Task: estimate the DFT-HSE06 result for cubic VPd3 (Pm-3m) (remark: doubtful).
Answer: E_form -0.44 eV per atom

Q: What does DFT-r2SCAN give for Ni4AlGe3 (Im-3m) (remark: without LO-TO splitting)?
A: The highest phonon wavenumber at q = 0 (without LO–TO splitting) is 290 cm^-1.